{"compound": "Ga4 La3 Rh4", "space_group": "C2/m, monoclinic", "method": "r2SCAN", "interband ε2 (3 eV)": 12, "interband ε2 (5 eV)": 5.9}
{"compound": "Bi1 Cl6 Hg1 Rb1", "space_group": "P-31c, trigonal", "method": "r²SCAN+rVV10", "nearest neighbours (Hg–Cl) [Å]": 2.68, "nearest neighbours (Bi–Cl) [Å]": 2.72, "nearest neighbours (Rb–Cl) [Å]": 3.24}